Si3N4 on Si(001), Si atom (bonded to 4 Si at 2.35 to 2.38 Å; 3.8 Å from the defect's centre; 9.3 Å into the Si from the interface) at a Si vacancy (charge 0; 9.3 Å into the Si from the interface) in a stack; PBEsol ΔSCF on HSE06 geometries (remark: atoms' shifts narrowly missed their lab check; one small model of the interface; the frozen core made Si's shifts 12% too large in test molecules); silicon 2p core-electron binding energy relative to its average inside the Si with the defect absent: -0.13 eV; Si 2p initial-state shift with respect to the average binding energy in the interior of the silicon without the defect: -0.05 eV; screening contribution to the Si 2p binding-energy shift with respect to the average inside the silicon without the defect: -0.08 eV
wurtzite GaN (P63mc, hexagonal), Mg_Ga–Si_Ga center, charge 0, atom: Si with 4 N at 1.74 to 1.79 Å, part of the defect; PBEsol ΔSCF on r2SCAN geometries (remark: such values missed their lab check; the frozen core may make Si's shifts 10 to 20% too large); Si 2p core-level shift with respect to Si_Ga in the +1 charge state: -0.49 eV
SiO2/4H-SiC(11-20), Si atom (bonded to 2 O at 1.65 to 1.66 Å, 1 C at 1.89 Å and 1 Si at 2.33 Å; 1.6 Å from the defect's centre; 0.7 Å into the amorphous SiO2 from the interface) at an O vacancy (charge 0; 2.0 Å into the amorphous SiO2 from the interface) in a stack; r2SCAN ΔSCF on HSE06 geometries (remark: atoms' shifts narrowly missed their lab check; one small model of the interface; the frozen core made Si's shifts 12% too large in test molecules); ΔEB(Si 2p) relative to the same atom in the defect-free system: -0.82 eV
HfO2/SiO2/strained-Si0.75Ge0.25(001) stack (Si in-plane lattice parameter), Si atom (bonded to 2 H at 1.48 to 1.50 Å, 1 O at 1.65 Å and 1 Ge at 2.38 Å; bonded to the added H; 0.3 Å into the amorphous SiO2 from the Si0.75Ge0.25/SiO2 interface at the channel's lower face) at interstitial H (charge -1; 1.3 Å into the amorphous SiO2 from the Si0.75Ge0.25/SiO2 interface at the channel's lower face) in a stack; r2SCAN ΔSCF on HSE06 geometries (remark: atoms' shifts narrowly missed their lab check; one small model of the interface; the alloy is an ordered stand-in; the frozen core made Si's shifts 12% too large in test molecules); ΔEB(Si 2p) relative to the same atom in the defect-free system: -0.32 eV